Computed values

crystal; space group; system; method; remark; result
alpha-Al2O3; -; chlorine at an interstitial site (Cl(i)), most stable configuration on the diffusion path; PBEsol; "a rival form or path lies close; not checked against measurements"; "relaxation volume of the defect with charge +1, electron chemical potential at the VBM 21.2 Å³; relaxation volume in charge state +1 with the Fermi level at the conduction band minimum 29.4 Å³"
4H-SiC; P63mc; Cu on Si's site, in its lowest form at each charge; DD-r2SCAN; not checked against measurements; "relaxation volume of the defect with charge -2, electron chemical potential at the VBM 4.8 Å³; relaxation volume in charge state -2 with the Fermi level at the conduction band minimum 3.8 Å³; strain derivative of the defect formation energy, dE_f/dε, for biaxial tension in the (001) plane, q = -2, E_F at the VBM -35 meV/%; dE_f/dε for uniaxial stress ∥ [100] (ε > 0 in tension, q = -2, E_F = E_VBM, min. over orientations) -51 meV/%; maximum strain derivative of the defect formation energy over orientations, uniaxial tension along [100], charge state -2, Fermi level at the VBM 4 meV/%"